Calculated properties

Formula; Space group; System; Method; Remark; Computed band-gap energy [eV]; experimental value
Ra₂PdO₃; Immm, No. 71; -; r2SCAN+rVV10; doubtful: the gap is so narrow that the bands may be crossed or inverted; 0.1; -
barium disilicide (BaSi₂); P4₃32, No. 212; +1.2% biaxial strain in the (001) plane; HSE06; -; 0.3; unstrained BaSi2 (orthorhombic): band gap 1.3 eV (polycrystal, resistivity vs temperature)
MgV₂Cl₆; C2/m, No. 12; -; optPBE-vdW; not the ground state; 1.4; -
ScTeSe; Cm, No. 8; -; AM05; -; 0.0; -
Mo2Ru4AgAl; R-3m; -3.6% uniaxial strain along [0001], other dimensions held; LDA; -; 0.0; -
Li₄Se₃S; P3m1, No. 156; +1.8% shear strain between [0001] and [11-20]; HSE06; -; 1.3; -
PoGa₂S₄; I4/m, No. 87; +3.6% biaxial strain in the (001) plane; HSE06; -; 2.6; -
PtSeTe; C2/m; -; HSE06; -; 0.0; -